formula & symmetry & theory & volume-specific absorption cross-section σ$_{abs}$/V of a small sphere in H₂O (400–700 nm) [μm²/μm³] & volume-specific absorption cross-section σ$_{abs}$/V of a small sphere in H₂O (700–1350 nm) [μm²/μm³] \\
\hline
La$_{2}$Pt$_{4}$Zn$_{3}$Sn intermetallic & P$\bar{4}$m2 & DFT (r2SCAN) & 21 & 5.5 \\
La2RhZn2 & C2/m & DFT (r2SCAN) & 19 & 5.1 \\
La2Cu15Zn2 & R-3m & DFT (r2SCAN) & 21 & 2.8 \\
zirconium ruthenium boride (Zr$_{2}$Ru$_{6}$B) & Fm$\bar{3}$m & DFT (r2SCAN) & 10 & 4.8 \\
La2AgAl3Ge4 & P-4m2 & DFT (r2SCAN) & 12 & 4.0 \\
TiPd4In3 & P4/mmm & DFT (r2SCAN) & 15 & 6.1 \\
MnNi$_{3}$ intermetallic & C2/m & DFT (r2SCAN) & 16 & 4.8 \\
Ba2Ir3PtSn4 & P-4m2 & DFT (r2SCAN) & 26 & 6.7 \\
Mg2Ru2Sn & P4/mbm & DFT (r2SCAN) & 16 & 4.7 \\
CrMnIrGa intermetallic & F$\bar{4}$3m & DFT (r2SCAN) & 11 & 4.7 \\
HfCuZn$_{2}$ intermetallic & Cmcm & DFT (r2SCAN) & 18 & 5.8 \\
magnesium copper aluminum silicide (Mg$_{3}$CuAl$_{3}$Si$_{2}$) & P$\bar{6}$2m & DFT (r2SCAN) & 8.0 & 2.3 \\
Ta$_{6}$VAl intermetallic & Pm$\bar{3}$ & DFT (r2SCAN) & 13 & 3.4 \\
NiAg$_{3}$Al$_{6}$ intermetallic & Pnnm & DFT (r2SCAN) & 10 & 3.8 \\
Co2Pd2O7 & Fd-3m & r²SCAN+U & 7.1 & 8.6 \\
CaYTe2 & R-3m & r²SCAN+rVV10 & 7.2 & 25 \\
Ag$_{2}$Zn$_{9}$Ga intermetallic & P4/mmm & DFT (r2SCAN) & 7.3 & 0.85 \\
iridium indium boride (Ir$_{4}$InB$_{4}$) & P4$_{2}$/n & DFT (r2SCAN) & 11 & 4.7 \\
Ho$_{5}$Si$_{3}$C & P6$_{3}$/mcm & DFT (r2SCAN) & 15 & 6.5 \\
MnNi$_{2}$Pd intermetallic & P4/mmm & DFT (r2SCAN) & 12 & 5.7 \\
VMnIrGa intermetallic & I$\bar{4}$m2 & DFT (r2SCAN) & 11 & 4.3 \\
BaSrCa$_{2}$Au$_{4}$ intermetallic & R$\bar{3}$m & DFT (r2SCAN) & 36 & 6.4 \\
Ca$_{4}$Au$_{3}$Ga intermetallic & Pmm2 & DFT (r2SCAN) & 36 & 6.2 \\
Sc$_{9}$Mg$_{5}$Ni$_{4}$ intermetallic & P4/mmm & DFT (r2SCAN) & 20 & 6.7 \\